Computed values

| crystal | space group | case | method | remark | electron affinity [eV] | measured |
|---|---|---|---|---|---|---|
| BaBiO₂Cl | Cmcm, no. 63 | (100)-oriented surface, 11.6 Å film | PBE | - | 4.3 | - |
| Al₃PAs₂ | I4̄m2, no. 119 | (100)-oriented surface, 8.0 Å film | PBE | - | 4.2 | - |
| Li₂ClBr | P3m1, no. 156 | (112̄0)-oriented surface, 16.0 Å film | PBE | - | 1.9 | - |
| BiSc₃Se₂Te₄ | - | 2D sheet | LDA | doubtful | 5.3 | - |
| Ta₂O₅ | Cmmm, no. 65 | (010)-oriented surface, 13.0 Å film | PBE | - | 4.6 | Ta2O5 (phase not stated): electron affinity 3.3 eV |
| GaAlNP | P3m1, no. 156 | (112̄0)-oriented surface, 5.2 Å film | PBEsol | - | 4.3 | - |
| BN | F4̄3m, no. 216 | (110)-oriented surface, 5.1 Å film | PBEsol | - | 4.1 | BN (cubic, F-43m): electron affinity -0.3 eV |
| zinc-blende AlAs | F-43m | (110) surface, 18.2 Å film | PBE+D3 | - | 4.4 | AlAs (zincblende, F-43m): electron affinity 3.51 eV (298 K) |
| HfSSe | P2₁/m, no. 11 | 2D sheet, 2 layers | rSCAN | - | 5.1 | - |
| HfZrSe₄ | C2/m, no. 12 | 2D sheet, 4 layers | PBE+D3(BJ) | - | 5.2 | - |
| WSTe | R3m, no. 160 | 2D sheet, 1 layer | HSE06 | doubtful | 2.9 | - |
| Te8S | C2 | (100) surface, 7.4 Å film | HSE06@PBE | - | 3.8 | - |
| RbBr | - | (001) thin film, about 10 Å thick | HSE06 | - | 1.3 | - |
| trigonal K₂GeF₆ | - | (101̄0)-oriented surface, 4.9 Å film | RPBE | - | 0.5 | - |
| Ge₂STe | Cm, no. 8 | (010)-oriented surface, 6.0 Å film | WC | - | 4.1 | - |
| SnSiO₄ | Cmmm, no. 65 | (010)-oriented surface, 9.6 Å film | PBE0@PBE | - | 4.6 | - |